| Formula | Space group | System | Functional | Remark | Result | experiment |
|---|---|---|---|---|---|---|
| magnesium hafnium carbide MgHf₂C | R3̄m | - | r2SCAN+SOC | - | E_f -0.58 eV atom⁻¹ | - |
| MgSnO3 | Cmcm | - | PBEsol | - | E_f -2.07 eV atom⁻¹ | - |
| NiAs-type BaO | P63/mmc | - | WC | - | arithmetic mean of the Voigt and Reuss shear moduli 33.43 GPa; Young's modulus E in the Hill approximation 88.00 GPa; elastic stiffness constant C11 123.4 GPa; elastic stiffness constant C12 68.95 GPa; elastic stiffness constant C13 39.01 GPa; elastic stiffness constant C33 179.4 GPa | BaO (Fm-3m): shear modulus 36.7 GPa |
| intermetallic Cr₂Fe₄CoRu | P4̄m2 | 1 + 1 superlattice | vdW-DF2 | doubtful: the cells may be in different spin or electronic states, so their differences needn't come from the stated change | net spin moment 0.14 μ_B/atom | - |
| Ni2MnFe | P4/mmm | 1 + 1 superlattice | r2SCAN-L | not the ground state | average DOS within approximately ±0.4 eV of the Fermi level 1.089 states/eV per atom; spin polarization near EF 16.26 %; largest local spin magnetic moment μ_spin 2.785 μB | - |
| FeCo4ZnGa2 | P4/mmm | - | PBEsol | - | E_f -0.22 eV atom⁻¹ | - |
| α-cristobalite O₂Si | - | - | HSE06 | - | lattice parameter a 5.075 angstrom; lattice constant c 7.096 angstrom; ρ 2.184 g/cm³; average distance from each atom to its closest neighbor 1.608 angstrom; mean bond length at the Si site for 4-fold coordination 1.609 angstrom | a = 4.973, c = 6.95 Å (low-cristobalite, X-ray diffraction), density 2.26 g/cm³ (cristobalite, X-ray density, phase in fly ash sintered at 1200 C, X-ray diffraction) |
| intermetallic Hf₂RuRh | P4/mmm | 3 + 3 superlattice | PBEsol | doubtful: the cells may differ in a second way, such as a distortion that only some of them made, so their differences needn't come from the stated change | average DOS within approximately ±0.4 eV of the Fermi level 0.613 states/eV per atom | - |